Computed values

1. non-crystalline Si3N4 with 4.3 surface NH2 and 4.3 surface NH per square nanometer, dicarbonyl(methylcyclopentadienyl)(nitrosyl)molybdenum adsorbed on a full inhibitor layer of acetylacetone (enol) (bound by Hacac + NH2* → C5H7O2* + NH3; 3.4 per nm²), surface cell area 1.16 nm²: rev-vdW-DF2//r2SCAN+rVV10 (remark: not checked against measurements; one patch of a glass that a learned potential made; the slab has a lower form) molecular adsorption energy (negative if bound) -0.56 eV
2. amorphous multicomponent oxide with In, Ga and Zn cations in a mole ratio of 1:3:6, Zn atom (bonded to 5 O; to 4 O without the defect; 3.84 Å from the defect) at interstitial H (charge -1; as a hydroxyl; nearest metals Zn at 2.4 Å, Zn at 2.5 Å, Zn at 2.6 Å, Ga at 2.6 Å and Zn at 3.0 Å): LAK on r2SCAN geometries (remark: such values missed their lab check; a learned potential made the glass; metals trap two of the electrons, and in HSE06 such forms are almost never as stable as charge +1; includes a lasting rearrangement of the glass) quadrupole coupling C_Q of ⁶⁷Zn 31.9 MHz